Computed values

Compound & Symmetry & System & Functional & Remark & Result \\
\hline
BaSrCu2Si2 & P-3m1 & (11-20) surface, 8.2 Å film & r²SCAN+SOC & - & DOS within ~0.2 eV of E$_{F}$ 0.808 states/eV per atom \\
Hf$_{2}$Sn$_{2}$S$_{5}$Se$_{3}$ & P3m1 & - & rVV10 & - & calculated width of the largest electronic gap close to E$_{F}$ 0.488 eV; calculated E$_{LUMO}$ − E$_{HOMO}$ 0.488 eV \\
Zr$_{3}$AlSe & Cmcm & - & HSE & - & DOS within ~0.4 eV of E$_{F}$ 0.424 states/eV per atom \\
Y2Zn4GaAl3 & P-4m2 & neutral Y interstitial, 30-atom cell & HISS & - & DOS within ~0.4 eV of E$_{F}$ 0.243 states/eV per atom \\
VCo9Al2 & P4/mmm & neutral Al vacancy, 48-atom cell, from the pure elements & optPBE-vdW & doubtful: it includes the strain energy of another functional's geometry & formation energy E$_{f}$ 2.94 eV \\
SrNiAgGe (100) & P4/nmm & 4.0 Å thick & DFT-LDA & - & DOS within ~0.2 eV of E$_{F}$ 0.858 states/eV per atom \\
copper germanium telluride & P1 & neutral Ge vacancy (VGe) (site 1 of 4), periodic cell with 24 atoms & HSE & - & DOS within ~0.4 eV of E$_{F}$ 0.361 states/eV per atom \\
Ca$_{2}$NbNi$_{3}$As$_{4}$ & P$\bar{4}$m2 & neutral As vacancy (VAs) (site 3 of 3), vs. pure elements, 30 atoms/cell & HSE & doubtful: it includes the strain energy of another functional's geometry & formation energy E$_{f}$ 4.38 eV \\
LaYSeS & R3m & neutral Y vacancy (VY), periodic cell with 28 atoms & GGA-PBEsol & - & DOS within ~0.4 eV of E$_{F}$ 0.430 states/eV per atom \\
CoPt$_{2}$Ni (110) & P4/mmm & 5.7 Å thick & PBEsol+DMFT & - & max. long-lived d moment (PM state) 1.872 Bohr magnetons; max. d-shell μ$_{inst}$ 2.008 Bohr magnetons \\
Hg$_{3}$Zn$_{5}$FeSe$_{9}$ & Cm & dopants close together & HSE & doubtful & calculated width of the largest electronic gap close to E$_{F}$ 0.809 eV \\
As$_{4}$Se$_{3}$O$_{4}$ & Amm2 & - & r²SCAN+rVV10 & - & DOS within ~0.4 eV of E$_{F}$ 0.076 states/eV per atom \\
Cu3NiTe3Se & R3m & - & GGA-PBEsol & - & DOS within ~0.4 eV of E$_{F}$ 0.698 states/eV per atom; Voigt–Reuss–Hill shear modulus 11.74 GPa; Young's modulus E in the Hill approximation 31.28 GPa; highest phonon frequency at q = 0 for the cell used in the calculation 236.8 cm-1; Cu$_{3}$NiTe$_{4}$–Cu$_{3}$NiSe$_{4}$ mixing energy (P$\bar{4}$3m endmembers as reference) -5.880 meV per atom; VRH Poisson's ratio 0.332 \\
Cu$_{2}$GeS$_{2}$Te & Imm2 & substitutional As impurity at the S site (AsS), 1/10 substitution & r²SCAN & - & substitution energy 1.22 eV \\
ScAlSe2Te & Imm2 & - & SG4 & - & mean atomic volume 24.8 Å3/atom \\
Ca$_{2}$Ir$_{4}$ZnGa$_{3}$ & P$\bar{4}$m2 & substitutional Al impurity at the Ga site (AlGa) (5-fold site), 16.7% Al doping & r²SCAN & - & DOS within ~0.4 eV of E$_{F}$ 0.346 states/eV per atom \\
Th3P4-type La$_{3}$Se$_{4}$ & - & - & r²SCAN-L & - & DOS within ~0.4 eV of E$_{F}$ 0.789 states/eV per atom \\
MnFe$_{3}$Co$_{2}$Ni$_{4}$ & Pmm2 & - & GGA-PBEsol & doubtful & net magnetic moment μ 1.03 μ_B/atom \\
Sr$_{2}$Mn$_{2}$SnO$_{8}$ & C2/m & - & PET-OMat-S+D3(BJ) (machine-learned potential) & - & Voigt–Reuss–Hill shear modulus 45.52 GPa; Young's modulus E in the Hill approximation 120.7 GPa; VRH Poisson's ratio 0.325; v$_{L}$ (polycrystal) 5.942 km/s; S-wave velocity of the polycrystalline material 3.023 km/s; Debye temperature Θ$_{D}$ from the average sound velocity 422.2 K \\
Ca$_{2}$Ag$_{5}$Zn$_{5}$ & Pmmm & neutral Ca-on-Ag antisite (CaAg) (next to 5 Ag, 3 Ca and 4 Zn), vs. pure elements, 24 atoms/cell & r²SCAN+rVV10 & - & formation energy E$_{f}$ 0.89 eV \\
Sc$_{4}$As$_{3}$Se & Cmmm & substitutional I impurity at the Se site (ISe), 1/4 substitution & MS1 & - & DOS within ~0.4 eV of E$_{F}$ 0.295 states/eV per atom \\
LiCO$_{2}$ & P2$_{1}$/c & neutral O vacancy (VO) (site 2 of 2), periodic cell with 32 atoms & GGA-PBEsol & - & average outward movement of the atoms coordinating the defect site -0.279 Å; maximum atomic displacement in the host lattice 0.282 Å \\
Fr$_{6}$Rb$_{2}$Cu$_{5}$Ag$_{3}$ & Fmmm & - & GGA-PBEsol & - & Voigt–Reuss–Hill shear modulus 6.31 GPa; Young's modulus E in the Hill approximation 15.82 GPa; highest phonon frequency at q = 0 for the cell used in the calculation 77.03 cm-1; Fr$_{3}$RbAg$_{4}$–Fr$_{3}$RbCu$_{4}$ mixing energy (Pmmm endmembers as reference) 2.035 meV per atom; VRH Poisson's ratio 0.254; v$_{L}$ (polycrystal) 1.792 km/s \\
Ba3RuN3 & P63/m & (0001) surface, 10.9 Å film & DFT-LDA & - & E$_{vac}$ − E$_{VBM}$ 1.59 eV \\
La2Pt3PdSn2 & P3m1 & neutral La vacancy (8-fold site), 32-atom cell & GGA-PBEsol & - & DOS within ~0.4 eV of E$_{F}$ 0.555 states/eV per atom \\
MgYCu & Pbcm & Au substituting for Mg, 1 in 8 & r²SCAN & - & unit-cell parameter a 5.434 Å; cell length b 8.186 Å; unit cell dimension c 5.631 Å; average distance from the dopant site to its 6 nearest neighbors 2.819 Å; ΔV/V (per-atom volumes) -1.701 % \\
MgFe6P4 & P-6m2 & As substituting for P (6-fold site), 1 in 12 & TM & doubtful: it includes the strain energy of another functional's geometry & substitution energy 1.04 eV \\
Sr$_{2}$MnTe$_{2}$F$_{2}$ & P$\bar{4}$m2 & substitutional Cu impurity at the Mn site (CuMn), 1/4 substitution & HSE & - & substitution energy 1.82 eV \\
Mg$_{5}$Pd$_{4}$Sn (110) & P4/mmm & 8.8 Å thick & r²SCAN & - & average nearest-neighbour interatomic distance 2.714 Å; extent of the slab's atomic coordinates along the surface normal 6.888 Å; min. internuclear distance 2.597 Å \\
FeCo$_{8}$ (100) & I4/mmm & 3.7 Å thick & GGA-PBEsol & - & average nearest-neighbour interatomic distance 2.304 Å; extent of the slab's atomic coordinates along the surface normal 2.259 Å; min. internuclear distance 2.247 Å \\
Rb2HfF6 & P-3m1 & (11-20) surface, 12.2 Å film & OFR2 & - & E$_{vac}$ − E$_{VBM}$ 7.87 eV \\
Mg2ZnNiO4 & Pm & - & AM05+U & doubtful: it includes the strain energy of another functional's geometry & MgZnO$_{2}$–MgNiO$_{2}$ mixing energy (P3m1 endmembers as reference) -27.12 meV per atom \\